Formula & System & Functional & Remark & Local s spin magnetization inside the PAW sphere [electrons] & Atomic p spin population (PAW sphere) [electrons] & d-orbital spin population in the atom's PAW sphere [electrons] \\
\hline
amorphous InGaZnO4 of low density (5.24 g/cm³) & In atom (neighbours O at 2.10, 2.10, 2.16 and 2.60 Å; nearest metal Zn at 2.91 Å; 2.24 Å from the defect) with the most spin in its sphere at an O vacancy (charge +1; the missing O was bonded to 1 In and 2 Zn; nearest metals Zn at 1.7 Å, In at 2.2 Å, Zn at 2.3 Å, Zn at 3.7 Å and In at 4.0 Å) & LAK on r2SCAN geometries & a learned potential made the glass; this form is never the stable one in HSE06 & 0.102 & 0.083 & 0.003 \\